Simulation summary

Task: estimate the hybrid DFT (HSE06) result for Se substituting for S in CuBS2 (space group I-42d) (1 in 16) (remark: doubtful: it includes the strain energy of another functional's geometry).
Answer: ΔE_sub 0.52 eV

Q: What does HSEsol give for cinnabar CdTe?
A: The calculated largest Eg near the Fermi energy is 0.909 eV and the calculated ε(lowest unoccupied) − ε(highest occupied) is 0.909 eV.
Experiment gives CdTe (phase not stated) a band gap of 1.5 eV (rounded value).